Calculated properties

We ran PBEsol on HSE06 geometries on a Si dangling bond (backed by three Si, a centre of the Pb family) with added F (charge 0; 0.3 Å into the Si0.75Ge0.25 from the interface; nearest its centre are Si at 0.8 Å, F at 0.8 Å and Si at 2.7 Å) in a stack of SiO2/Si0.75Ge0.25(110) strained to Si (remark: atoms' shifts narrowly missed their lab check; one small model of the interface) and found that its initial-state Si 2p binding-energy shift caused by the defect (one atom 0.8 Å from the defect's centre) is 0.78 eV, its initial-state Si 2p binding-energy shift caused by the defect (mean over 3 atoms 2.7 Å from the defect's centre) is -0.03 eV, its initial-state O 1s binding-energy shift caused by the defect (one atom 3.4 Å from the defect's centre) is 0.01 eV, its initial-state O 1s binding-energy shift caused by the defect (one atom 3.5 Å from the defect's centre, the lower in value of 2 sorts there) is -0.05 eV, its initial-state O 1s binding-energy shift caused by the defect (one atom 3.5 Å from the defect's centre, the higher in value of 2 sorts there) is 0.01 eV and its initial-state O 1s binding-energy shift caused by the defect (mean over 2 atoms 3.6 Å from the defect's centre) is -0.03 eV.